Calculated properties

compound; space group; method; formation energy [eV per atom]
InZr6Al; P4/mmm, No. 123; PET-OMat-S (machine-learned potential); -0.3
Ge2Bi2Te3Se3; Cm, No. 8; DFT (LDA); -0.2
DyNi4Sn; Cmmm, No. 65; PET-OMat-S (machine-learned potential); -0.4
Pt2InSn; P4/mmm, No. 123; LAK; -0.3
RbGeAs; P3m1, No. 156; r2SCAN+D3(BJ); -0.4
BaCaPbBi; Pmmm, No. 47; r2SCAN+SOC; -0.8
RbTlS; R3m, No. 160; DFT-r2SCAN; -0.9
AuAgF6; R-3, No. 148; DFT-HSE06; -1.0